r²SCAN+rVV10 gives the orthorhombic BiHf<sub>7</sub>Si<sub>7</sub>BO<sub>32</sub>(100) surface in Pmm2, no. 25 a surface formation energy of 1.3 J/m2.

DFT (r2SCAN) predicts that the orthorhombic Ni<sub>3</sub>Rh<sub>2</sub>(110) surface in Immm, no. 71 has a surface formation energy of 2.0 J/m2.

r²SCAN+rVV10 predicts that the cubic La<sub>4</sub>Ge<sub>3</sub>(411) surface in I-43d, no. 220 has a surface formation energy of 1.2 J/m2.

r²SCAN+rVV10 predicts that the rhombohedral RbBa<sub>2</sub>Ca<sub>2</sub>H<sub>9</sub>(10-11) surface in R-3m, no. 166 has a surface formation energy of 0.5 J/m2.

DFT (r2SCAN) predicts that the cubic Y<sub>2</sub>Ni<sub>2</sub>O<sub>7</sub>(331) surface in Fd-3m, no. 227 (non-spin-polarized) (remark: may be polar) has a surface formation energy of 1.7 J/m2.

DFT (r2SCAN) gives the (301) surface of La2RhTaO7 in Imma (remark: may be polar) a surface formation energy of 1.1 J/m2.

DFT (r2SCAN) gives the orthorhombic CaTaO<sub>3</sub>(100) surface in Pnma, no. 62 a surface formation energy of 1.2 J/m2.

DFT (r2SCAN) predicts that the (101) surface of Zr36Ni11BiN12 in Pm (no spin) has a surface formation energy of 1.7 J/m2.